1. MnFe2Co3 in Cmmm: MEAM (force field) volume 11.4 Å³/atom
2. Cu4Al in P2_1/m: EAM (force field) volume 11.7 Å³/atom
3. Pd8Zn3P2 in Cmmm: r²SCAN volume 15.3 Å³/atom
4. ordered Cd0.75Zn0.25S0.75Te0.25 in R3m: PET-MAD-S 1.6 (machine-learned potential) volume 26.0 Å³/atom
5. Ir6Rh6TiAl3 in Fmm2: HSE06 volume 13.8 Å³/atom
6. NbNiSi2 in P4/nmm: r²SCAN volume 13.7 Å³/atom
7. AgLiCdSiSeS3 in P1: HSE06 volume 22.2 Å³/atom
8. Cu3HgCo4S8 in R-3m: r²SCAN volume 16.6 Å³/atom
9. Pt4Ni3Ga in I4/mmm: PBEsol volume 13.2 Å³/atom
10. Sc5AgSe6S2 in R3m: r²SCAN volume 24.5 Å³/atom
11. Mn5Co in P-62m: PBEsol volume 10.2 Å³/atom
12. HfV8W3 in P3m1: PET-OMat-S (machine-learned potential) volume 14.8 Å³/atom